Calculated properties

compound	space group	method	result
Bi1 In1 Ni2 Ti2	I-42d	DFT-r2SCAN	mean Bader basin volume V_Bader of Ti 11.7 Å3; mean Bader basin volume V_Bader of Ni 17.3 Å3; mean Bader basin volume V_Bader of In 22.0 Å3; mean Bader basin volume V_Bader of Bi 26.7 Å3
Ag1 O8 Re2	P-1	r2SCAN+rVV10	mean Bader basin volume V_Bader of Ag 14.7 Å3; mean Bader basin volume V_Bader of Re 12.0 Å3; mean Bader basin volume V_Bader of O 16.8 Å3